Calculated properties

rocksalt CrN(001) slab, 18.2 Å film
functional: LDA
remark: not the ground state
electronic density of states near the Fermi level (within about 0.2 eV): 1.280 states/eV per atom
spin polarization P close to the Fermi level: 63.65 %
maximum spin magnetic moment on a single atom: 2.289 μ_B

Cu2Ga2SeTe3 in Cm
functional: PBEsol
theoretical band gap: 0.00 eV